{"compound": "gas-phase addition pathway from WO₂Cl₂ + NH₃ to WO(NH₂)(OH)Cl₂", "method": "transition-state theory with Eckart tunneling on ωB97M-V//ωB97X-D3(BJ)", "remark": "not checked against measurements; may be far slower at low pressure", "log10 of the rate constant in cm³ molecule⁻¹ s⁻¹ (100 °C, high-pressure limit)": -23.2, "log10 of the rate constant in cm³ molecule⁻¹ s⁻¹ (200 °C, high-pressure limit)": -21.3, "log10 of the rate constant in cm³ molecule⁻¹ s⁻¹ (300 °C, high-pressure limit)": -19.9, "log10 of the rate constant in cm³ molecule⁻¹ s⁻¹ (400 °C, high-pressure limit)": -18.9}